First-principles data

Crystal & Case & Functional & Remark & Reaction threshold energy from thermochemistry at 0 K [eV] \\
\hline
gas-phase dissociative electron attachment e⁻ + Mg(NH2)(NEt2) → Mg(NEt2) + NH2⁻ & - & B2GP-PLYP-D3(BJ)//ωB97X-D3(BJ) & not checked against measurements & 2.95 \\
gas-phase dissociative electron attachment e⁻ + ZnEtBr → ZnEt⁻ + Br & - & CCSD(T)//ωB97X-D3(BJ) & not checked against measurements & 3.31 \\
gas-phase dissociative electron attachment e⁻ + GaCl3(OMe2) → GaCl2(OMe2) + Cl⁻ & - & PBE0-D3(BJ)//ωB97X-D3(BJ) & not checked against measurements & 0.84 \\
the gas-phase ion-pair formation e⁻ + POI → PI⁺ + O⁻ + e⁻ & - & PBE0-D3(BJ)//ωB97X-D3(BJ) & not checked against measurements & 13.39 \\
gas-phase dissociative electron attachment e⁻ + SiMe2(NHtBu) → SiMe2⁻ + NHtBu & - & PBE0-D3(BJ)//ωB97X-D3(BJ) & not checked against measurements & 2.71 \\
the gas-phase ion-pair formation e⁻ + CH2OMe → HCHO⁺ + CH3⁻ + e⁻ & parent molecule: methoxymethyl radical & CCSD(T)//ωB97X-D3(BJ) & not checked against measurements & 11.09 \\
ionizing electron–molecule collision e + Ga(CF$_{3}$) → CF$_{3}$ + Ga⁺ + 2e in the gas phase & - & CCSD(T)//ωB97X-D3(BJ) & not checked against measurements & 8.78 \\
gas-phase dissociative electron attachment e⁻ + Ti(tBu)Cl3 → TiCl3⁻ + tBu & - & B2GP-PLYP-D3(BJ)//ωB97X-D3(BJ) & not checked against measurements & 0.19 \\